Calculated properties

N$_{2}$H$_{4}$(ads) → NH$_{2}$NH(ads) + H(ads) on Mo(321) at a F precoverage of 10.8 nm⁻², 1.11 nm² surface supercell | RPBE//rev-vdW-DF2 (remark: not checked against measurements; the layer rearranges into a higher form than its reference, and a lower one may exist) | ΔE$_{r}$ (each adsorbed species calculated separately) -0.12 eV
HfZrO4 (space group Pc), N on O's site next to Ti on Hf's site, polar orthorhombic phase, Hf and Zr in alternate (001) planes, charge -1, on the O site with 2 Hf at 2.12 to 2.24 Å and 2 Zr at 2.15 to 2.26 Å | r²SCAN | average Bader charge of 2 O atoms 2.2 Å from the defect center -1.29 e | Bader partial charge q on one oxygen atom lying 2.3 Å from the defect center -1.31 e | Bader partial charge q on one oxygen atom lying 2.4 Å from the defect center -1.28 e | Bader partial charge q on one zirconium atom lying 2.6 Å from the defect center 2.61 e | Bader partial charge q on one oxygen atom lying 2.6 Å from the defect center -1.32 e | Bader partial charge q on one hafnium atom lying 2.7 Å from the defect center 2.62 e
GaAs (gallium(III) arsenide), substitutional Ir on the Ga site (Ir$_{Ga}$), charge 0, spin 1, about Cs symmetry, nucleus: As with 1 Ir at 2.41 Å and 3 Ga at 2.46 to 2.47 Å, 2.41 Å from the atom with the most spin | PBEsol on HSE06 geometries (remark: the ground state is unsure) | ⁷⁵As nuclear quadrupole coupling constant -13.4 MHz | N↑ − N↓ in the atom's Voronoi cell 0.149 electrons
an O vacancy with added F near the interface of amorphous La2O3 on amorphous SiO2, 3.1 Å into the amorphous La2O3 from interface 1 | TASK (remark: one site in one model; shallow levels aren't counted) | lowest-formation-energy charge state with the Fermi level at the valence band edge of amorphous La$_{2}$O$_{3}$ 1 e | thermodynamically stable charge state for E$_{F}$ at the a-La$_{2}$O$_{3}$ CBM -1 e
InN (space group P6_3mc) doped with 8.9×10²⁰ cm⁻³ of O replacing 2.78% of the N atoms, neutral dopants on a regular lattice, r2SCAN cell of the dopant-free crystal, SOC off | TASK on r2SCAN geometries (remark: not checked against measurements) | VBM shift upon doping, with host-core alignment -0.043 eV | Bloch spectral weight of the VB edge 95 % | oxygen character of the valence band edge 0.4 % | E$_{C}$(doped) − E$_{C}$(undoped) with the host cores aligned -0.127 eV | band-unfolding weight of the CBM state 99 % | CBM weight on O 1.1 %
C on Si's site with added F near the interface of nitrided SiO2 on the polar faces of 4H-SiC, interface 1, nitrided SiO$_{2}$ against the Si face ((0001)) of 4H-SiC, 3.2 Å into the 4H-SiC | HISS (remark: one site in one model; not checked against measurements) | reaction energy of defect passivation against molecular F$_{2}$, with the Fermi level half the band gap above the 4H-SiC valence band edge (positive if endothermic, negative if exothermic) -1.13 eV | energy of passivation by HF with release of 1/2 H$_{2}$ (exothermic if negative), Fermi level at mid-gap of 4H-SiC 1.92 eV
Ir (space group Fm-3m), cleavage through a sheet of Se on Ir sites in the (111) plane, 3.91 Se per nm² or 1 per 4 primitive cells of the plane, neutral cell, cut between atomic planes 2.22 Å apart | r²SCAN | unrelaxed cleavage energy at full separation 4.010 J/m^2
ceria (CeO2), Ru at the Ce position | DD-RSH-CAM (remark: less sure for a partly filled d or f shell; r2SCAN misplaces the host's 4f levels; a charge may not be stable) | (4+/3+) charge transition level above the VBM 0.26 eV | (4+/3+) charge transition level below the CBM 4.88 eV | (−/2−) charge transition level above the VBM 3.55 eV | (−/2−) charge transition level below the CBM 1.58 eV
ligand redistribution BH(CH$_{3}$)$_{2}$(g) + AlH$_{3}$(g) → BH$_{2}$CH$_{3}$(g) + AlH$_{2}$(CH$_{3}$)(g) | collision-limit rate theory on PW6B95-D3(BJ)//ωB97X-D3(BJ) (remark: not checked against measurements; no saddle was found, and the real rate may be far lower; the pair may be trapped as a complex) | log10 k$_{∞}$ at 100 °C (upper limit, k$_{∞}$ in cm³ molecule⁻¹ s⁻¹) -9.8 | log10 k$_{∞}$ at 200 °C (upper limit, k$_{∞}$ in cm³ molecule⁻¹ s⁻¹) -9.6 | log10 k$_{∞}$ at 300 °C (upper limit, k$_{∞}$ in cm³ molecule⁻¹ s⁻¹) -9.4 | log10 k$_{∞}$ at 400 °C (upper limit, k$_{∞}$ in cm³ molecule⁻¹ s⁻¹) -9.3
the reaction CH3CHCH2* → CH3CHCH* + H* on Al/Ru-terminated RuAl(110) | RPBE//rev-vdW-DF2 | E$_{TS}$ − E$_{IS}$, with the adsorbed reactant as initial state 0.27 eV | E$_{a}$,app (from the gas-phase reactant) -0.19 eV
bare Co(0001), surface Co atom (bonded to 9 Co, and to Ga of the adsorbate; level with the adsorbate-free surface's top heavy atom; one of 3 alike) beside reacted GaCl3 (split into ClGa (on Co) and 2 × Cl (on Co)), coverage 1.19 per nm² | RPBE ΔSCF on r2SCAN+rVV10 geometries (remark: its lab check passed, but had no case like this; other products may be lower; about the mean of a spin-split line) | Co 2p3/2 core-level shift with respect to the substrate line -0.15 eV
gaseous OsBr3, name: osmium tribromide | binary-encounter-Bethe (BEB) theory on G0W0 levels//ωB97X-D3(BJ) (remark: not checked against measurements) | 70 eV total electron ionisation (EI) cross-section 18.8 Å² | 100 eV total electron ionisation (EI) cross-section 17.7 Å² | 200 eV total electron ionisation (EI) cross-section 13.4 Å² | 500 eV total electron ionisation (EI) cross-section 7.62 Å² | 1000 eV total electron ionisation (EI) cross-section 4.55 Å²
non-crystalline InGaZnO$_{4}$ formed by cooling at 3 kelvin per picosecond, O atom (bonded to 1 In, 1 Ga and 1 Zn at 1.84 to 2.20 Å) (the higher in coupling of 2 such), defect-free, melt-quenched sample 6 | r²SCAN (remark: such values missed their lab check; a learned potential made the glass) | nuclear quadrupole coupling constant C_Q of ¹⁷O 5.33 MHz | asymmetry parameter η of the electric field gradient tensor 0.22
(OH + H)/Ge(100)-(2×1) (one pair per dimer, all OH on one side of the row), Ga atom (in C2H6Ga; bonded to 2 C, and to 2 O of the surface) of the adsorbed product of the step O-H* + GaMe3 → O-GaMe2* + CH4, surface coverage 0.78 nm⁻² | r2SCAN on r2SCAN+rVV10 geometries (remark: the product may have lower forms) | ground-state partial charge on Ga from Bader analysis 1.48 e | final-state Bader charge of Ga, including the core-hole charge 1.80 e | ΔN$_{Bader}$ of the adsorbate (core-hole state minus ground state, overestimates charge transfer) 0.26
the reaction Si2H6* → SiH3SiH2* + H* on Si-terminated NbSi2(10-12) precovered with 6.5 Br per nm², 1.53 nm² cell | rev-vdW-DF2 (remark: the saddle has no imaginary mode on a rigid slab; the surface itself rearranges; DFT didn't follow the whole path) | Si–H distance in the transition state, breaking bond 1.84 Å | q$_{ads}$(TS), net Bader charge -0.43 e | ZPE(TS) − ZPE(reactant state) -0.06 eV
reaction Al(N(CH3)2)(dmap)* → Al(N(CH3)2)* + dmap* on Al/Cu-terminated η2-CuAl(001) (axes b < c < a), dmap: 1-dimethylamino-2-propoxide | r2SCAN+rVV10//rev-vdW-DF2 (remark: the same calculation in rev-vdW-DF2 missed its lab check) | E$_{TS}$ − E$_{IS}$, with the adsorbed reactant as initial state 2.19 eV
ZrC (space group Fm-3m), B trapped at a vacancy of C | RPBE on rescaled r2SCAN geometries (remark: not checked against measurements) | log₁₀(N$_{vac}$/N$_{host}$) for a trapped B fraction of 0.5 at T = 100 °C -29.4 | log₁₀(N$_{vac}$/N$_{host}$) for a trapped B fraction of 0.5 at T = 400 °C -16.1 | log₁₀(N$_{vac}$/N$_{host}$) for a trapped B fraction of 0.5 at T = 800 °C -10.0
α-quartz silicon dioxide (space group P3$_{2}$21), defect pair of substitutional B on the Si site and substitutional Ge on the Si site (B$_{Si}$–Ge$_{Si}$), spin-polarized, total moment 2 μB at charge state +1 and 1 μB at charge state 0, not the lowest-energy structure but a metastable one at charge state 0 | HSE06 + one-dimensional multiphonon theory (remark: the carrier changes its orbital on the way; such values missed their lab check badly, and real capture can be far faster) | direct nonradiative multiphonon hole capture cross section at room temperature, initial charge state 0 5.4e-17 cm² | direct nonradiative multiphonon hole capture cross section at T = 150 K, initial charge state 0 2.3e-17 cm² | direct nonradiative multiphonon hole capture cross section at T = 450 K, initial charge state 0 9.1e-17 cm² | nonradiative hole capture coefficient at room temperature, direct multiphonon emission, for a centre initially in charge state 0 3.1e-10 cm³/s | thermal activation energy of σ$_{p}$ near 300 K, hole capture by the defect in charge state 0 0.03 eV
the gas-phase dissociation Mg(OH)(dmap) → Mg(dmap) + OH, dmap: 1-dimethylamino-2-propoxo | PBE0-D3(BJ)//ωB97X-D3(BJ) (remark: not checked against measurements) | bond strength (BDE, 0 K) 4.68 eV
InP (indium(III) phosphide) (space group F$\bar{4}$3m), struck P lattice atom, 144-atom simulation box at 0 K, one trajectory at recoil energy 15.7 eV, 4 bonded In neighbours, knock-on along [0.17 -1 0.01] at 48° to the direction towards one of them, In atom 4.6 Å forward along the recoil axis and 1.7 Å off it | r2SCAN molecular dynamics | E$_{pot}$(t = 435.08 fs) − E$_{pot}$(perfect crystal) 10.26 eV | E$_{pot}$(t = 653.93 fs) − E$_{pot}$(perfect crystal) 10.09 eV | E$_{pot}$(t = 977.42 fs) − E$_{pot}$(perfect crystal) 8.73 eV
SiC (carborundum) (space group F$\bar{4}$3m), under (001)[100] shear, all other stress components relaxed | r²SCAN (remark: past the peak, where the crystal may have given way) | Cauchy shear stress τ under 36.8% shear deformation 32.9 GPa
fluorinated monoclinic HfO2(-111), with 18.3 F per nm², after adding 6.1 HF per nm², one impact of a neutral 25 eV Ar atom, 0 K slab, normal-incidence trajectory whose line lies 1.12 Å from H 2.2 Å under the top and 0.58 Å from O 2.9 Å under the top | r2SCAN molecular dynamics (remark: not checked against measurements; the total energy wasn't well conserved; one trajectory, not a mean) | kinetic energy of the scattered Ar 1.76 eV | Ar energy retention on reflection 7.0 %
ferroelectric o-phase (Pca21) Hf$_{0.5}$Zr$_{0.5}$O$_{2}$ (001) layer between two grounded Au (111) contacts, 8 cation layers, ordered cation arrangement, fcc gold pseudomorphic to the film, single ferroelectric domain, abrupt junctions, P relative to centrosymmetric cubic fluorite | PBEsol with a finer k-mesh on r2SCAN+rVV10 geometries (remark: the same calculation in r2SCAN+rVV10 missed its lab check; an electrode reconstructed; includes any change in the interface's bonding) | n-type Schottky barrier for P away from the electrode relative to P toward it -0.10 eV
Si dangling bond (backed by three C) with added SH near the interface of Al2O3 on 4H-SiC(0001), distance from interface 1 0.9 Å, within 4H-SiC, (0001) Si-face in contact with Al$_{2}$O$_{3}$ | HISS (remark: one site in one model; the site was built around H, so may be tight; a lower structure may be missing; the passivant also bonds to other atoms; the passivant doesn't stay bonded at the defect; the defect moves or rebonds away from this site; its depth differs with its charge; not checked against measurements) | dissociation energy into the defect plus a free SH radical (positive if bound), charge +1 conserved 0.21 eV | binding energy (positive if bound) relative to a free SH radical (Fermi level at the VBM of 4H-SiC) 1.24 eV